Calculated properties

Formula & Symmetry & Case & Functional & Remark & A_iso(⁶⁹Ga) [MHz] & ⁶⁹Ga anisotropic hyperfine parameter b (A∥ = a + 2b) [MHz] \\
\hline
hexagonal gallium nitride & - & native nitrogen interstitial, charge 0, spin 1/2, about Cs symmetry, nucleus: Ga with 4 N at 1.92 to 1.95 Å, 4.56 Å from the atom with the most spin, mean of 2 alike & DD-PBE0 on HSE06 geometries & the isotropic part lacks core polarization & 8.85 & 1.13 \\
IGZO & P2/m & magnesium-zinc pair (Mg_Zn–Zn_Ga), Ga and Zn ordered in rows, charge 0, spin 1/2, about C1 symmetry, nucleus: Ga with 5 O at 1.88 to 2.00 Å, 1.94 Å from the atom with the most spin & DD-PBE0 on HSE06 geometries & the isotropic part lacks core polarization & -66.3 & 1.12 \\
β-Ga2O3 & C2/m & Cr on Ga's site, charge +2, spin 1/2, on the Ga site with 4 O at a mean 1.84 Å, about Cs symmetry, nucleus: Ga with 6 O at 1.91 to 2.14 Å, 3.4 Å from the atom with the most spin, mean of 2 alike & PBEsol on HSE06 geometries & the isotropic part lacks core polarization & 7.87 & 0.47 \\